According to ωB97M-V without VV10//ωB97X-D3(BJ), gaseous MnCp(C2Me2)(CO) (name: (2-butyne)(carbonyl)(cyclopentadienyl)manganese) (remark: not checked against measurements; a ground state's spin is unsure) has a mean static electronic polarizability of 21.4 Å³.